LDA run on InScS3, 2D sheet (remark: doubtful) finished: E_vac − E_CBM = 4.9 eV